{"compound": "Hf3Zr3AuSn", "space_group": "R3, #146", "method": "r²SCAN", "atomic volume [Å³ per atom]": 21.2}